Computed values

crystal; space group; case; method; remark; result
GaAl4N2As3; I-4m2; -; HSE06 hybrid DFT; -; "Hill-averaged shear modulus G_H 58.53 GPa; VRH Young's modulus 148.3 GPa; C11 201.4 GPa; C12 60.41 GPa; C13 80.51 GPa; C33 125.9 GPa"
Sr2BiNbO6; C2/m, no. 12; fixed Ba2BiNbO6 cell; r2SCAN meta-GGA; -; "Hill-averaged shear modulus G_H 42.19 GPa; VRH Young's modulus 111.3 GPa; Poisson's ratio (Voigt–Reuss–Hill average) 0.319; speed of sound (longitudinal, polycrystalline) 5.127 km/s; transverse acoustic velocity v_T in polycrystalline form 2.645 km/s"
HfMnCoSn; F-43m, no. 216; -; PET-OMat-S (machine-learned potential); -; "Hill-averaged shear modulus G_H 92.77 GPa; VRH Young's modulus 235.0 GPa; C11 293.9 GPa; C12 104.9 GPa; C44 91.61 GPa; Poisson's ratio (Voigt–Reuss–Hill average) 0.267"
Co2Ag3Ir3; Amm2, no. 38; -; MACE-MPA-0 (machine-learned potential); -; "Hill-averaged shear modulus G_H 53.01 GPa; VRH Young's modulus 143.5 GPa; Poisson's ratio (Voigt–Reuss–Hill average) 0.354; speed of sound (longitudinal, polycrystalline) 4.059 km/s; transverse acoustic velocity v_T in polycrystalline form 1.931 km/s; θ_D from the mean sound velocity 263.0 K"
PtCoGeSi; Pm; -; SevenNet-0 (machine-learned potential); -; "Hill-averaged shear modulus G_H 40.62 GPa; VRH Young's modulus 112.0 GPa; Poisson's ratio (Voigt–Reuss–Hill average) 0.379; speed of sound (longitudinal, polycrystalline) 4.464 km/s; transverse acoustic velocity v_T in polycrystalline form 1.970 km/s; θ_D from the mean sound velocity 274.2 K"
BaNi4O7; P63/m; -; SevenNet-0 (machine-learned potential); -; "Hill-averaged shear modulus G_H 26.51 GPa; VRH Young's modulus 71.10 GPa; C11 112.1 GPa; C12 71.24 GPa; C13 47.53 GPa; C33 115.2 GPa"
Cd2Sn2STe3; Pmmm; -; PET-OMAD-S (machine-learned potential); -; "Hill-averaged shear modulus G_H 24.20 GPa; VRH Young's modulus 62.53 GPa; Poisson's ratio (Voigt–Reuss–Hill average) 0.292; speed of sound (longitudinal, polycrystalline) 3.490 km/s; transverse acoustic velocity v_T in polycrystalline form 1.891 km/s; θ_D from the mean sound velocity 209.7 K"
Cu2Ge; Fm-3m; -; SevenNet-0 (machine-learned potential); -; "Hill-averaged shear modulus G_H 11.01 GPa; VRH Young's modulus 31.89 GPa; C11 108.1 GPa; C12 100.3 GPa; C44 21.36 GPa; Poisson's ratio (Voigt–Reuss–Hill average) 0.448"
HgZn4S2Te3; R3m, no. 160; -; Stillinger-Weber (force field); -; "Hill-averaged shear modulus G_H 27.95 GPa; VRH Young's modulus 75.10 GPa; C11 134.4 GPa; C12 69.58 GPa; C13 53.26 GPa; C33 108.0 GPa"
NaGaTe2; I4/mcm, no. 140; -; r2SCAN meta-GGA; -; "Hill-averaged shear modulus G_H 7.28 GPa; VRH Young's modulus 19.84 GPa; C11 28.17 GPa; C12 27.58 GPa; C13 8.47 GPa"
PdPt5B2; Immm; -; MACE-MPA-0 (machine-learned potential); -; "Hill-averaged shear modulus G_H 56.41 GPa; VRH Young's modulus 156.1 GPa; Poisson's ratio (Voigt–Reuss–Hill average) 0.383; speed of sound (longitudinal, polycrystalline) 4.229 km/s; transverse acoustic velocity v_T in polycrystalline form 1.841 km/s; θ_D from the mean sound velocity 258.3 K"
Hf2Ti2Cd2AlGa; Pmm2; -; SevenNet-0 (machine-learned potential); -; "Hill-averaged shear modulus G_H 28.87 GPa; VRH Young's modulus 79.02 GPa; Poisson's ratio (Voigt–Reuss–Hill average) 0.369; speed of sound (longitudinal, polycrystalline) 4.001 km/s; transverse acoustic velocity v_T in polycrystalline form 1.825 km/s; θ_D from the mean sound velocity 231.4 K"
MgCd2ZnS4; P-42m, no. 111; fixed MgCd2ZnSe4 cell; DFT (PBEsol); -; "Hill-averaged shear modulus G_H 21.94 GPa; VRH Young's modulus 53.74 GPa; C11 53.08 GPa; C12 22.38 GPa; C13 22.79 GPa"
Pt3Au2Ga2; R-3m, no. 166; -; PET-OMat-S (machine-learned potential); -; "Hill-averaged shear modulus G_H 22.22 GPa; VRH Young's modulus 63.37 GPa; Poisson's ratio (Voigt–Reuss–Hill average) 0.426; speed of sound (longitudinal, polycrystalline) 3.331 km/s; transverse acoustic velocity v_T in polycrystalline form 1.194 km/s; θ_D from the mean sound velocity 157.0 K"
Ir3Ni4; C2/m; -; PET-OMat-S (machine-learned potential); -; "Hill-averaged shear modulus G_H 113.1 GPa; VRH Young's modulus 295.8 GPa; Poisson's ratio (Voigt–Reuss–Hill average) 0.308; speed of sound (longitudinal, polycrystalline) 5.132 km/s; transverse acoustic velocity v_T in polycrystalline form 2.703 km/s; θ_D from the mean sound velocity 388.4 K"
Cu2HgSiSTe3; Cm; -; r2SCAN meta-GGA; -; "Hill-averaged shear modulus G_H 24.07 GPa; VRH Young's modulus 62.86 GPa; Poisson's ratio (Voigt–Reuss–Hill average) 0.306; speed of sound (longitudinal, polycrystalline) 3.717 km/s; transverse acoustic velocity v_T in polycrystalline form 1.967 km/s"
Al5NPAs3; R3m; -; PET-MAD-S 1.6 (machine-learned potential); -; "Hill-averaged shear modulus G_H 23.58 GPa; VRH Young's modulus 64.64 GPa; C11 106.4 GPa; C12 90.95 GPa; C13 42.68 GPa; C33 186.4 GPa"
CoPd6Al; P4/mmm, no. 123; -; EAM (force field); not the ground state; "Hill-averaged shear modulus G_H 50.21 GPa; VRH Young's modulus 137.2 GPa; C11 214.1 GPa; C12 152.2 GPa; C13 150.8 GPa; C33 205.7 GPa"
Ga7P2Bi2Sb3; R3m, no. 160; -; PET-OMat-S (machine-learned potential); -; "Hill-averaged shear modulus G_H 26.00 GPa; VRH Young's modulus 65.46 GPa; C11 82.12 GPa; C12 28.46 GPa; C13 23.33 GPa; C33 92.59 GPa"
AuCu4Ni2; P-1; -; EAM (force field); -; "Hill-averaged shear modulus G_H 37.41 GPa; VRH Young's modulus 100.1 GPa; Poisson's ratio (Voigt–Reuss–Hill average) 0.338; speed of sound (longitudinal, polycrystalline) 3.730 km/s; transverse acoustic velocity v_T in polycrystalline form 1.845 km/s; θ_D from the mean sound velocity 267.3 K"
L12 Ni3Sn; Pm-3m, no. 221; -; SevenNet-l3i5 (machine-learned potential); -; "Hill-averaged shear modulus G_H 59.21 GPa; VRH Young's modulus 158.4 GPa; C11 218.0 GPa; C12 134.8 GPa; C44 75.01 GPa; Poisson's ratio (Voigt–Reuss–Hill average) 0.338"
Ti2CdI4; C2/m; -; DFT (PBEsol); -; "Hill-averaged shear modulus G_H 9.35 GPa; VRH Young's modulus 23.08 GPa; Poisson's ratio (Voigt–Reuss–Hill average) 0.234; speed of sound (longitudinal, polycrystalline) 2.263 km/s; transverse acoustic velocity v_T in polycrystalline form 1.333 km/s; θ_D from the mean sound velocity 138.1 K"
alpha-magnesium chloride; -; -; optB88-vdW; -; "Hill-averaged shear modulus G_H 13.46 GPa; VRH Young's modulus 34.19 GPa; C11 69.78 GPa; C12 16.97 GPa; C13 9.99 GPa"
SrNiPdInSi; Pma2; -; MACE-MPA-0 (machine-learned potential); -; "Hill-averaged shear modulus G_H 31.05 GPa; VRH Young's modulus 81.75 GPa; Poisson's ratio (Voigt–Reuss–Hill average) 0.317; speed of sound (longitudinal, polycrystalline) 4.182 km/s; transverse acoustic velocity v_T in polycrystalline form 2.167 km/s; θ_D from the mean sound velocity 266.6 K"
BaPtTeS6; P312, no. 149; -; MACE-MPA-0 (machine-learned potential); -; "Hill-averaged shear modulus G_H 8.69 GPa; VRH Young's modulus 24.23 GPa; C11 61.92 GPa; C12 42.37 GPa; C13 28.90 GPa; C33 38.80 GPa"
ZnCdSe2; R3m; -; Stillinger-Weber (force field); -; "Hill-averaged shear modulus G_H 29.99 GPa; VRH Young's modulus 77.16 GPa; C11 112.6 GPa; C12 42.92 GPa; C13 34.58 GPa; C33 95.83 GPa"
gadolinium orthogallate; Pm-3m, no. 221; -; MACE-MPA-0 (machine-learned potential); -; "Hill-averaged shear modulus G_H 87.14 GPa; VRH Young's modulus 226.0 GPa; C11 309.7 GPa; C12 123.3 GPa; C44 83.34 GPa; Poisson's ratio (Voigt–Reuss–Hill average) 0.297"
LaZnPS; R-3m; -; DFT (PBEsol); -; "Hill-averaged shear modulus G_H 26.71 GPa; VRH Young's modulus 70.70 GPa; C11 99.02 GPa; C12 52.87 GPa; C13 50.90 GPa; C33 93.61 GPa"
MnSnF6; P-1, no. 2; -; DFT (PBEsol); -; "Hill-averaged shear modulus G_H 18.69 GPa; VRH Young's modulus 37.66 GPa; highest spin magnetic moment among all atomic sites 4.287 μB; Poisson's ratio (Voigt–Reuss–Hill average) 0.007; speed of sound (longitudinal, polycrystalline) 3.120 km/s; transverse acoustic velocity v_T in polycrystalline form 2.198 km/s"
Zr3Co2Cu; Cmmm, no. 65; -; EAM (force field); -; "Hill-averaged shear modulus G_H 43.03 GPa; VRH Young's modulus 116.0 GPa; Poisson's ratio (Voigt–Reuss–Hill average) 0.347; speed of sound (longitudinal, polycrystalline) 4.853 km/s; transverse acoustic velocity v_T in polycrystalline form 2.347 km/s; θ_D from the mean sound velocity 310.9 K"
In3NP2; P3m1, no. 156; -; PET-OMat-S (machine-learned potential); -; "Hill-averaged shear modulus G_H 31.75 GPa; VRH Young's modulus 82.50 GPa; C11 111.9 GPa; C12 44.36 GPa; C13 41.87 GPa; C33 139.2 GPa"
InGaPSb; P3m1; -; r2SCAN meta-GGA; -; "Hill-averaged shear modulus G_H 34.21 GPa; VRH Young's modulus 86.34 GPa; C11 111.6 GPa; C12 39.76 GPa; C13 26.89 GPa"